Calculated properties

Within MGGAC, orthorhombic Al1 In4 P4 Sb1 [#44] is found to have an average electron effective mass of 0.15 mₑ.